DFT results

[PBE] TiSiC2 [P3m1]: average volume per atom = 11.8 Å3/atom
[WC] zinc monoselenide, (110)-oriented slab, about 12 Å thick, with Te for the outermost Se: ionization potential (IP) = 5.06 eV